Calculated properties

When trigonal Ta2Sn3Te10 [P-3m1, no. 164] is calculated with r2SCAN+rVV10, the density of states within about 0.4 eV of the Fermi level is 0.490 states/eV per atom.

We ran LDA on Sc4Pt2PdCu [R-3m] and found that its density of states within about 0.2 eV of the Fermi level is 0.661 states/eV per atom.